spinel S₄Sc₂Zn, start: r²SCAN
functional: G₀W₀@r²SCAN
minimum direct band gap E_g (G0W0 on r2SCAN): 2.08 eV
lowest direct bandgap relative to the fundamental bandgap (one-shot GW from r2SCAN): 0.00 eV
measured: optical gap = 2.1 eV (spinel, optical absorption)

Ca2GaTaO6 (P21/c)
functional: G₀W₀@r²SCAN
minimum direct band gap E_g (G0W0 on r2SCAN): 6.82 eV
lowest direct bandgap relative to the fundamental bandgap (one-shot GW from r2SCAN): 0.10 eV

Li₂WO₄ (lithium tungsten oxide) (Fd3̄m, No. 227)
functional: G₀W₀@r²SCAN
minimum direct band gap E_g (G0W0 on r2SCAN): 7.62 eV
lowest direct bandgap relative to the fundamental bandgap (one-shot GW from r2SCAN): 0.00 eV

ordered Hg₀.₅Zn₀.₅O (R3̄m, No. 166), start: r²SCAN
functional: G₀W₀@r²SCAN
minimum direct band gap E_g (G0W0 on r2SCAN): 2.31 eV
lowest direct bandgap relative to the fundamental bandgap (one-shot GW from r2SCAN): 0.06 eV